Calculated properties

bare, unpassivated amorphous Al<sub>2</sub>O<sub>3</sub>, surface Al atom (bonded to H and 3 O; level with the adsorbate-free surface's top heavy atom) beside reacted SiH4 (split into SiH3 (on O) and H (on Al)), adsorbate coverage of 0.90 per nm² by r²SCAN on r²SCAN+rVV10 geometries (remark: one small patch, and a learned potential made the glass; other products may be lower) => Bader atomic charge q(Al) in the electronic ground state 2.40 e, Al Bader charge (core-hole state, incl. hole charge) 2.72 e